DFT results

| formula | system | method | remark | result |
|---|---|---|---|---|
| Rh(CH2CHCHCH2)* + O* → Rh(CH2CHCHCH)* + OH* on Rh(100) | - | harmonic transition-state theory on rev-vdW-DF2 | this method missed its lab check on barriers | 200 °C forward rate constant per site at unit coverages, log10(k/s⁻¹) 0.6; 300 °C forward rate constant per site at unit coverages, log10(k/s⁻¹) 2.7; 400 °C forward rate constant per site at unit coverages, log10(k/s⁻¹) 4.1; log10 of the reverse rate constant in s⁻¹ at 300 °C, per site at unit coverages 1.8 |
| reaction Ir(CH2CHCHCH2)(Cp)* → Ir(CH2CHCHCH2)* + (Cp)* on Ir(111) precovered with 5.6 NH per nm² | slab area 1.61 × 10⁻¹⁴ cm² per cell | harmonic transition-state theory on r2SCAN+rVV10//rev-vdW-DF2 | the same calculation in rev-vdW-DF2 missed its lab check on clean surfaces' barriers; the layer rearranges into a lower form than its reference; the layer has a lower arrangement that the search missed; counts from the reactant's rearranged layer; the top may be too high, as its layer is in a higher form than the reactant's; the search may have missed a lower arrangement of the layer; DFT didn't follow the whole path; may be too fast, as any rise to the separated fragments isn't counted | log10 of the forward rate coefficient in s⁻¹ at 200 °C -12.4; log10 of the forward rate coefficient in s⁻¹ at 300 °C -8.1; log10 of the forward rate coefficient in s⁻¹ at 400 °C -5.1 |
| Ru(CH2CHCH2)2* + O* → Ru(CH2CHCH2)(CH2CHCH)* + OH* on Ru(0001) | - | harmonic transition-state theory on RPBE//rev-vdW-DF2 | a lower path, on which other bonds change too, may exist; the barrier may be far too high, as the path may not begin at the reactant's lowest pose | 200 °C forward rate constant per site at unit coverages, log10(k/s⁻¹) -0.9; 300 °C forward rate constant per site at unit coverages, log10(k/s⁻¹) 1.6 |